Calculations on a C atom (in CH3Zn; bonded to 3 H and Zn) of reacted ZnMe2 (split into CH3Zn (on Ir) and CH3 (on Ir)) on pristine Ir(111) (θ = 0.98 nm⁻²) with r²SCAN on r²SCAN+rVV10 geometries (remark: other products may be lower; a charge-transfer final state, so the main line may lie higher) yield a Bader atomic charge q(C) in the core-hole final state, hole charge counted of -1.17 e and a Bader electrons gained by the adsorbate upon core-hole creation (overestimates the charge transfer) of 0.59.
With r²SCAN on r²SCAN+rVV10 geometries, we obtain for a C atom (bonded to 3 H and C; one of 3 alike) of gaseous triethylarsine (AsEt3) (single molecule in vacuum) a C Bader charge (ground state) of 0.03 e and a Bader atomic charge q(C) in the core-hole final state, hole charge counted of -1.11 e.
Calculations on a C atom (bonded to 2 H and 2 C; one of 2 alike) of intact adsorbed BuOH on half-monolayer (2×1) phase of O in triply coordinated sites on Mo(110) (θ = 0.89 nm⁻²) with r²SCAN on r²SCAN+rVV10 geometries yield a C Bader charge (ground state) of 0.06 e and a spread of initial-state C 1s binding-energy shifts over like sites (maximum minus minimum) of 0.26 eV.
Calculations on a C atom (bonded to 3 H and Al) of intact adsorbed AlMe2(OiPr) on monoclinic HfO₂(1̄11) hydroxylated to 2.3 bridged and 2.3 terminal OH groups/nm² (θ = 0.76 nm⁻²) with r²SCAN on r²SCAN+rVV10 geometries yield a C Bader charge (ground state) of -0.64 e, a Bader atomic charge q(C) in the core-hole final state, hole charge counted of -1.30 e and a Bader electrons gained by the adsorbate upon core-hole creation (overestimates the charge transfer) of 0.14.
With r²SCAN on r²SCAN+rVV10 geometries, we obtain for a C atom (bonded to 2 H and 2 C; one of 2 alike) of intact adsorbed BuNH2 on Cl/Si(100)-(2×1) (1 ML, one Cl per dimer atom) (θ = 0.85 nm⁻²) a C Bader charge (ground state) of 0.03 e, a Bader atomic charge q(C) in the core-hole final state, hole charge counted of -1.05 e, a Bader electrons gained by the adsorbate upon core-hole creation (overestimates the charge transfer) of 0.09 and a spread of initial-state C 1s binding-energy shifts over like sites (maximum minus minimum) of 0.27 eV.
Calculations on a C atom (bonded to H, 2 C and Mg; C-C 1.42 Å, C-Mg 2.31 Å; one of 4 alike) of gaseous bis(ethylcyclopentadienyl)magnesium (Mg(EtCp)2) (single molecule in vacuum) with r²SCAN on r²SCAN+rVV10 geometries yield a C Bader charge (ground state) of -0.23 e and a Bader atomic charge q(C) in the core-hole final state, hole charge counted of -1.29 e.
With r²SCAN on r²SCAN+rVV10 geometries, we obtain for a C atom (in C6H18N3O3Sn; bonded to 3 H and N; one of 5 alike) of the adsorbed product of the step O-Sn(NMe2)3* + O3 → O-Sn(NMe2)2(NMeCH2-OOOH)* (earlier: Sn(NMe2)4 binds at O-H and loses NMe2 as HNMe2) on α-cristobalite SiO2(101) with 4.9 single silanols per nm² (coverage 0.61 per nm²) (remark: the product may have lower forms) a C Bader charge (ground state) of 0.34 e, a Bader atomic charge q(C) in the core-hole final state, hole charge counted of -0.78 e, a Bader electrons gained by the adsorbate upon core-hole creation (overestimates the charge transfer) of 0.07 and a spread of initial-state C 1s binding-energy shifts over like sites (maximum minus minimum) of 0.54 eV.
Calculations on a C atom (bonded to 3 H and N; one of 2 alike) of gaseous N,N'-diisopropyl-N'',N''-dimethylguanidine (Hguan) (single molecule in vacuum) with r²SCAN on r²SCAN+rVV10 geometries yield a C Bader charge (ground state) of 0.41 e, a Bader atomic charge q(C) in the core-hole final state, hole charge counted of -0.76 e and a spread of initial-state C 1s binding-energy shifts over like sites (maximum minus minimum) of 0.32 eV.
Calculations on a C atom (in C6H6N; bonded to N and 2 C, and to W of the surface) of the adsorbed product of the step aniline → NHPh* + H* (aniline dissociates at a bond to H) on pristine W(110) (θ = 0.88 nm⁻²) with r²SCAN on r²SCAN+rVV10 geometries (remark: the product may have lower forms) yield a C Bader charge (ground state) of 0.14 e, a Bader atomic charge q(C) in the core-hole final state, hole charge counted of -0.85 e and a Bader electrons gained by the adsorbate upon core-hole creation (overestimates the charge transfer) of 0.90.
With r²SCAN on r²SCAN+rVV10 geometries, we obtain for a C atom (in C2H5S; bonded to 3 H and C) of reacted EtSH (split into C2H5S (on Ru) and H (on Ru)) on clean (110) surface of RuAl (θ = 1.00 nm⁻²) (remark: other products may be lower) a C Bader charge (ground state) of 0.04 e, a Bader atomic charge q(C) in the core-hole final state, hole charge counted of -1.11 e and a Bader electrons gained by the adsorbate upon core-hole creation (overestimates the charge transfer) of 0.47.
Calculations on a C atom (bonded to 4 C) of intact adsorbed tBuCOOH on bare TiN(100) (coverage 0.86 per nm²) with r²SCAN on r²SCAN+rVV10 geometries (remark: at best metastable, as a reacted form is lower) yield a C Bader charge (ground state) of 0.08 e.
Calculations on a C atom (in C2H5Ga; bonded to 2 H, C and Ga) of reacted GaEt3 (split into C2H5Ga (on Ni) and 2 × C2H5 (on Si)) on bare (010) surface of NiSi (space group Pnma, b < a and b < c) (θ = 0.89 nm⁻²) with r²SCAN on r²SCAN+rVV10 geometries (remark: the thin slab distorts; the surface is metastable, as it has a lower form; other products may be lower) yield a C Bader charge (ground state) of -0.36 e, a Bader atomic charge q(C) in the core-hole final state, hole charge counted of -1.15 e and a Bader electrons gained by the adsorbate upon core-hole creation (overestimates the charge transfer) of 0.81.
With r²SCAN, we obtain for interstitial O in 4H-SiC (space group No. 186) (polytype 4H, defect charge 0, C position with 4-fold Si coordination at 1.88-1.90 Å) a Q_C (Bader, single atom at r = 1.4 Å from the defect centre) of -1.50 e, a Q_Si (Bader, single atom at r = 1.6 Å from the defect centre) of 2.85 e, a Q_Si (Bader, single atom at r = 2.0 Å from the defect centre) of 2.79 e, a Q_C (Bader, single atom at r = 2.3 Å from the defect centre) of -2.72 e, an average net Bader charge of 2 silicon atoms at a distance of 2.7 Å from the defect centre of 2.75 e and an average net Bader charge of 2 carbon atoms at a distance of 2.7 Å from the defect centre of -2.70 e.
Calculations on a C atom (bonded to 2 F and 2 C; one of 4 alike) of intact adsorbed octafluorocyclobutane on clean α-Al₂O₃(0001) surface (θ = 0.73 nm⁻²) with r²SCAN on r²SCAN+rVV10 geometries (remark: less sure, as electrons probably drifted into a level that the hole pulls down) yield a Bader atomic charge q(C) in the core-hole final state, hole charge counted of 0.42 e and a Bader electrons gained by the adsorbate upon core-hole creation (overestimates the charge transfer) of 0.09.
With r²SCAN on r²SCAN+rVV10 geometries, we obtain for a C atom (bonded to 3 H and Al) of intact adsorbed AlMe2Cl on pristine Rh(111) (θ = 1.01 nm⁻²) (remark: partly dissociated, with a bond stretched by over 18%; at best metastable, as a reacted form is lower) a C Bader charge (ground state) of -0.71 e, a Bader atomic charge q(C) in the core-hole final state, hole charge counted of -1.36 e and a Bader electrons gained by the adsorbate upon core-hole creation (overestimates the charge transfer) of 0.50.
With r²SCAN on r²SCAN+rVV10 geometries, we obtain for a C atom (bonded to 3 H and O; one of 4 alike) of gaseous tetramethoxotitanium (Ti(OMe)4) (single molecule in vacuum) a C Bader charge (ground state) of 0.54 e and a Bader atomic charge q(C) in the core-hole final state, hole charge counted of -0.55 e.
Calculations on a C atom (in C5H7CuO2; bonded to 3 H and C; C-C 1.51 Å) of the adsorbed product of the step Cu(acac)2 → Cu(acac)* + acac* on pristine Ru(0001) (θ = 0.99 nm⁻²) with r²SCAN on r²SCAN+rVV10 geometries (remark: the product may have lower forms) yield a C Bader charge (ground state) of -0.07 e, a Bader atomic charge q(C) in the core-hole final state, hole charge counted of -1.12 e and a Bader electrons gained by the adsorbate upon core-hole creation (overestimates the charge transfer) of 0.67.
Calculations on a C atom (bonded to 3 C and Mn) of gaseous tricarbonyl(methylcyclopentadienyl)manganese (Mn(MeCp)(CO)3) (single molecule in vacuum) with r²SCAN on r²SCAN+rVV10 geometries yield a C Bader charge (ground state) of -0.17 e and a Bader atomic charge q(C) in the core-hole final state, hole charge counted of -1.23 e.
With r²SCAN on r²SCAN+rVV10 geometries, we obtain for a C atom (bonded to 3 H and N) of intact adsorbed HNEtMe on clean (110) surface of NiAl (θ = 1.08 nm⁻²) (remark: the hole is probably overscreened in this small cell) a Bader atomic charge q(C) in the core-hole final state, hole charge counted of -0.82 e and a Bader electrons gained by the adsorbate upon core-hole creation (overestimates the charge transfer) of 0.33.
With r²SCAN on r²SCAN+rVV10 geometries, we obtain for a C atom (bonded to 3 H and C; the higher in binding energy of 2 such; one of 2 alike) of gaseous bis(1-dimethylamino-2-methyl-2-propoxo)germanium (Ge(dmamp)2) (isolated molecule) a C Bader charge (ground state) of 0.03 e and a Bader atomic charge q(C) in the core-hole final state, hole charge counted of -1.11 e.
With r²SCAN on r²SCAN+rVV10 geometries, we obtain for a C atom (bonded to 3 H and C) of intact adsorbed EtOH on clean (110) surface of InP (θ = 0.68 nm⁻²) a C Bader charge (ground state) of 0.03 e, a Bader atomic charge q(C) in the core-hole final state, hole charge counted of -1.12 e and a Bader electrons gained by the adsorbate upon core-hole creation (overestimates the charge transfer) of 0.11.
With r²SCAN on r²SCAN+rVV10 geometries, we obtain for a C atom (in C2H4O; bonded to 3 H and C) of reacted MeCHO (turned into C2H6NO (with NH2 from the slab, on Si)) on (0001) face of beta-Si₃N₄ bearing 6.0 NH₂ and 6.0 NH species per square nanometre (θ = 0.67 nm⁻²) (remark: other products may be lower) a C Bader charge (ground state) of 0.00 e, a Bader atomic charge q(C) in the core-hole final state, hole charge counted of -1.11 e and a Bader electrons gained by the adsorbate upon core-hole creation (overestimates the charge transfer) of 0.23.
With r²SCAN on r²SCAN+rVV10 geometries, we obtain for a C atom (bonded to 2 H, C and Al, and to Co of the surface) of intact adsorbed AlEt3 on clean Si-Co-Si trilayer-terminated CoSi₂(111) (θ = 0.91 nm⁻²) (remark: at best metastable, as a reacted form is lower) a C Bader charge (ground state) of -0.41 e, a Bader atomic charge q(C) in the core-hole final state, hole charge counted of -1.18 e and a Bader electrons gained by the adsorbate upon core-hole creation (overestimates the charge transfer) of 0.61.
Calculations on a C atom (in C2H6GaO; bonded to 3 H and C) of the adsorbed product of the step O-GaEt2* + H2O → O-GaEt(OH)* + C2H6 (earlier: GaEt3 binds at O-H and loses Et as C2H6) on hydroxylated (0001) slab of wurtzite ZnO (bridging OH: 5.6 nm⁻²) (θ = 0.92 nm⁻²) with r²SCAN on r²SCAN+rVV10 geometries (remark: the slab has an unscreened polarization field; the product may have lower forms) yield a C Bader charge (ground state) of 0.03 e, a Bader atomic charge q(C) in the core-hole final state, hole charge counted of -1.10 e and a Bader electrons gained by the adsorbate upon core-hole creation (overestimates the charge transfer) of 0.15.
With r²SCAN on r²SCAN+rVV10 geometries, we obtain for a C atom (in C3H9Si; bonded to 3 H and Si; one of 3 alike) of the adsorbed product of the step O-H* + SiMe3(NMe2) → O-SiMe3* + HNMe2 on hydroxylated β-Ga₂O₃(010) (5.8 terminal OH/nm², 5.8 bridging OH/nm²) (θ = 0.73 nm⁻²) (remark: the product may have lower forms) a C Bader charge (ground state) of -0.73 e, a Bader atomic charge q(C) in the core-hole final state, hole charge counted of -1.42 e, a Bader electrons gained by the adsorbate upon core-hole creation (overestimates the charge transfer) of 0.09 and a spread of initial-state C 1s binding-energy shifts over like sites (maximum minus minimum) of 0.16 eV.
With r²SCAN on r²SCAN+rVV10 geometries, we obtain for a C atom (bonded to O and 2 C, and to Cu of the surface; C-O 1.44 Å, C-C 1.47 to 1.52 Å, C-surface Cu 2.05 Å) of intact adsorbed hexafluoroacetylacetone (enol) on pristine Cu(111) (θ = 1.14 nm⁻²) a C Bader charge (ground state) of 0.38 e, a Bader atomic charge q(C) in the core-hole final state, hole charge counted of -0.52 e and a Bader electrons gained by the adsorbate upon core-hole creation (overestimates the charge transfer) of 0.75.